Calculated properties

gaseous WOCl4(OH2), name: aquatetrachlorooxotungsten | r2SCAN-D4//ωB97X-D3(BJ) (remark: not checked against measurements) | first vertical ionization energy 10.21 eV | AIE 9.80 eV | vertical electron affinity 2.85 eV | adiabatic EA 3.19 eV | vertical detachment energy (VDE) of the anion 3.42 eV
gaseous ZrH2F2, name: difluorodihydridozirconium | ωB97M-V//ωB97X-D3(BJ) (remark: not checked against measurements) | first vertical ionization energy 11.39 eV | adiabatic ionization energy (AIE) including structural rearrangement of the cation 8.62 eV | vertical electron affinity 0.46 eV | adiabatic EA 0.81 eV | vertical detachment energy (VDE) of the anion 1.17 eV
gaseous TaO(OH), name: hydroxooxotantalum | B2GP-PLYP-D3(BJ)//ωB97X-D3(BJ) (remark: not checked against measurements) | first vertical ionization energy 7.52 eV | AIE 7.43 eV | vertical electron affinity 0.92 eV | adiabatic EA 1.20 eV | vertical detachment energy (VDE) of the anion 1.43 eV
gaseous GaMe(NHMe), name: methyl(methylamido)gallium | ωB97M-V//ωB97X-D3(BJ) (remark: not checked against measurements) | first vertical ionization energy 7.34 eV | AIE 6.14 eV | vertical electron affinity 0.72 eV | adiabatic EA 1.22 eV | vertical detachment energy (VDE) of the anion 1.53 eV
gaseous SnH2, name: tin dihydride | CCSD(T)//ωB97X-D3(BJ) (remark: not checked against measurements) | first vertical ionization energy 9.02 eV | adiabatic ionization potential (cation consists of loosely bound fragments) 7.75 eV | vertical electron affinity 1.13 eV | adiabatic EA 1.17 eV | vertical detachment energy (VDE) of the anion 1.15 eV
gaseous MoCp(NH2)2, name: diamido(cyclopentadienyl)molybdenum | B2GP-PLYP-D3(BJ)//ωB97X-D3(BJ) (remark: not checked against measurements; a ground state's spin is unsure; spin-contaminated) | first vertical ionization energy 6.27 eV
gaseous NMe, name: methylnitrogen | PBE0-D3(BJ)//ωB97X-D3(BJ) (remark: not checked against measurements) | first vertical ionization energy 11.06 eV | adiabatic ionization energy (AIE) including structural rearrangement of the cation 7.65 eV
gaseous RuHCl, name: chlorohydridoruthenium | PBE0-D3(BJ)//ωB97X-D3(BJ) (remark: not checked against measurements; a ground state's spin is unsure) | first vertical ionization energy 9.71 eV | AIE 8.44 eV | vertical electron affinity 2.03 eV | adiabatic EA 2.10 eV
gaseous Si(NEt2), name: (diethylamido)silicon | PBE0-D3(BJ)//ωB97X-D3(BJ) (remark: not checked against measurements) | first vertical ionization energy 6.43 eV | AIE 6.12 eV
gaseous Hf(O)H, name: hydridooxohafnium | PBE0-D3(BJ)//ωB97X-D3(BJ) (remark: not checked against measurements) | first vertical ionization energy 7.55 eV | adiabatic ionization energy (AIE) including structural rearrangement of the cation 7.31 eV | vertical electron affinity 1.31 eV | adiabatic EA 1.33 eV | vertical detachment energy (VDE) of the anion 1.41 eV
gaseous GaMe3(PH3), name: trimethyl(phosphine)gallium | r2SCAN-D4//ωB97X-D3(BJ) (remark: not checked against measurements) | first vertical ionization energy 8.60 eV | AIE 7.73 eV
gaseous InMe(SMe), name: (methanethiolato)(methyl)indium | B2GP-PLYP-D3(BJ)//ωB97X-D3(BJ) (remark: not checked against measurements) | first vertical ionization energy 7.18 eV | AIE 6.29 eV | vertical electron affinity 1.36 eV | adiabatic EA 1.84 eV | vertical detachment energy (VDE) of the anion 2.09 eV
gaseous Pt(OH)2, name: dihydroxoplatinum | B2GP-PLYP-D3(BJ)//ωB97X-D3(BJ) (remark: not checked against measurements; a ground state's spin is unsure) | first vertical ionization energy 10.07 eV | AIE 9.49 eV | vertical electron affinity 2.33 eV | adiabatic EA 2.57 eV
gaseous BH, name: boron monohydride | B2GP-PLYP-D3(BJ)//ωB97X-D3(BJ) | first vertical ionization energy 9.52 eV | AIE 9.51 eV
gaseous MoHF5, name: pentafluorohydridomolybdenum | CCSD(T)//ωB97X-D3(BJ) (remark: not checked against measurements) | first vertical ionization energy 12.91 eV | adiabatic ionization energy (AIE) including structural rearrangement of the cation 7.97 eV | vertical electron affinity 3.01 eV | adiabatic EA 3.78 eV
gaseous MoO2ClBr, name: bromochlorodioxomolybdenum | ωB97M-V//ωB97X-D3(BJ) (remark: not checked against measurements) | first vertical ionization energy 11.45 eV | AIE 11.12 eV | vertical electron affinity 2.20 eV | adiabatic EA 2.84 eV
gaseous MoOS2, name: oxodisulfidomolybdenum | PBE0-D3(BJ)//ωB97X-D3(BJ) (remark: not checked against measurements) | first vertical ionization energy 9.25 eV | adiabatic ionization energy (AIE) including structural rearrangement of the cation 8.23 eV | vertical electron affinity 3.20 eV | adiabatic EA 3.53 eV | vertical detachment energy (VDE) of the anion 3.95 eV
gaseous TaF3, name: tantalum trifluoride | PBE0-D3(BJ)//ωB97X-D3(BJ) (remark: not checked against measurements) | first vertical ionization energy 8.23 eV | AIE 8.10 eV | vertical electron affinity 0.49 eV | adiabatic EA 0.75 eV | vertical detachment energy (VDE) of the anion 1.28 eV
gaseous CrCp, name: (cyclopentadienyl)chromium | B2GP-PLYP-D3(BJ)//ωB97X-D3(BJ) | first vertical ionization energy 6.44 eV
gaseous Au(C2H4), name: (ethylene)gold | CCSD(T)//ωB97X-D3(BJ) (remark: not checked against measurements) | first vertical ionization energy 7.13 eV | AIE 6.82 eV | vertical electron affinity 0.99 eV | adiabatic EA (anion relaxes to weakly associated fragments) 1.96 eV | vertical photodetachment energy of the anion (loosely associated fragments) 2.40 eV
gaseous MeCpH, name: 1-methylcyclopentadiene | CCSD(T)//ωB97X-D3(BJ) | first vertical ionization energy 8.35 eV | AIE 8.12 eV
gaseous PdCl2, name: palladium dichloride | PBE0-D3(BJ)//ωB97X-D3(BJ) (remark: not checked against measurements) | first vertical ionization energy 10.38 eV | AIE 10.34 eV | vertical electron affinity 3.78 eV | adiabatic EA 3.91 eV | vertical detachment energy (VDE) of the anion 4.16 eV
gaseous WF6, name: tungsten hexafluoride | r2SCAN-D4//ωB97X-D3(BJ) (remark: not checked against measurements) | first vertical ionization energy 14.36 eV | AIE 13.74 eV | vertical electron affinity 2.10 eV | adiabatic EA 2.67 eV | vertical detachment energy (VDE) of the anion 3.13 eV
gaseous RhCp(CO)(CNMe), name: carbonyl(cyclopentadienyl)(methyl isocyanide)rhodium | ωB97M-V//ωB97X-D3(BJ) (remark: not checked against measurements) | first vertical ionization energy 6.73 eV | AIE 6.43 eV | adiabatic EA 0.06 eV | vertical detachment energy (VDE) of the anion 1.16 eV